compound & symmetry & system & method & remark & calculated band gap Eg [eV] \\
\hline
Cr2ZnC & R-3m, #166 & (11-20)-oriented surface, thickness t = 8.4 Å & DFT (LDA) & - & 0.00 \\
Ag8In3 & C2/m, #12 & (110)-oriented surface, thickness t = 11.2 Å & BEEF-vdW & - & 0.00 \\
TiSnSe2Te2 & P2/m & sheet, 1 layer & HSE06+D3(BJ) & - & 0.00 \\
ordered Hf0.5Zr0.5S0.5Se1.5 & Cm, #8 & - & HSE06+D3 & - & 1.21 \\
LaCrAs2 & R-3m & (11-20) surface, 8.0 Å film & hybrid DFT (HSE06) & - & 0.00 \\
La2PdGa & P4/mmm & (110) surface, 5.1 Å film & r2SCAN+SOC & - & 0.00 \\
IrPd2Sn4 & R-3m, #166 & (11-20)-oriented surface, thickness t = 10.5 Å & DFT (r2SCAN) & - & 0.00 \\
FeTa2S6 & C2/m, #12 & free-standing 2D crystal, 2 ML & hybrid DFT (HSE06) & doubtful & 0.38 \\